When ZrMnGe (Pnma) is calculated with r2SCAN, the electrons per atom (filled shells, Ge 4p) is 3.3 and the band centre from the Fermi level (filled shells, Ge 4p) is -3.29 eV.